SrP5 (Pnma) was studied in DFT (r2SCAN), where its formation energy equals -0.44 eV/atom.
Within r2SCAN+rVV10, monoclinic Na₂MgZr₂Se₆ (C2/m) is found to have a formation energy of -1.53 eV/atom.
Within DFT (r2SCAN), Ca2ZnAsP (P21/m) is found to have a formation energy of -1.11 eV/atom.
Within r2SCAN+rVV10, monoclinic C₁₄H₁₉NO₂ (P2₁) is found to have a formation energy of -0.19 eV/atom.